HSEsol predicts that tetragonal Cs2TeCl4Br2(100) (space group I4/mmm, tetragonal) (7.5 Å thick film) has a calculated smallest direct gap of 3.551 eV.
DFT-HSE06 predicts that trigonal tristrontium diphosphide(10-10) (space group P-3m1, trigonal) (8.8 Å thick film) has a calculated smallest direct gap of 0.306 eV.
DFT (LDA) predicts that the (100) surface of Ga4Al2AsSb5 (space group C2) (19.2 Å film) has a calculated smallest direct gap of 0.504 eV.
mTASK predicts that the (101) surface of SrBe2P2 (space group I4/mmm) (10.5 Å film) has a calculated smallest direct gap of 2.059 eV.
HISS gives orthorhombic Ga3Al2P5 (space group Imm2, orthorhombic) a calculated smallest direct gap of 2.717 eV.
DFT-r2SCAN gives monoclinic SrIn2I4(100) (space group C2/m, monoclinic) (18.2 Å thick film) a calculated smallest direct gap of 2.840 eV.
r2SCAN+D3(BJ) predicts that an ultrathin sheet of monoclinic InSb3STe5 (space group Cm, monoclinic) (2 layers thick) has a calculated smallest direct gap of 0.632 eV.
HSEsol gives a film with its surfaces parallel to the (100) planes of Tl2HSBr (≈12-Å-thick layer with the outermost Tl substituted by K, indices in the ordered crystal's lattice basis) a calculated smallest direct gap of 2.814 eV.
DFT (LDA) predicts that the (010) surface of CdHg2Zn2Se5 (space group Imm2) (4.2 Å film) has a calculated smallest direct gap of 1.462 eV.
DFT-HSE06 predicts that monoclinic Mg5CdS6(010) (space group C2/m, monoclinic) (16.6 Å thick film) has a calculated smallest direct gap of 2.377 eV.
HSE06+D3(BJ) predicts that an ultrathin sheet of monoclinic antimony(III) sulfide (space group P21/m, monoclinic) (number of layers: 1) has a calculated smallest direct gap of 1.588 eV and a directional harmonic mean hole mass ⟨1/mh*⟩⁻¹ of 0.167 m₀. When bulk Sb2S3 (Pnma) is measured, the smallest direct gap is 1.72 eV (single crystal, optical absorption).
DFT-HSE06 gives tetragonal GaAl4Sb5(100) (space group I-4m2, tetragonal) (6.5 Å thick film) a calculated smallest direct gap of 1.011 eV. Measurements on Al0.8Ga0.2Sb (alloy, F-43m) find a band gap of 1.49 eV (300 K, cast ingot, p-type 8.6e17 to 2.8e18 cm-3, optical).